Ni(acac) adsorbed on Ni/Si-terminated NiSi(111), acac: acetylacetonate by rev-vdW-DF2 → Ni-O bond length within the adsorbate 2.03 Å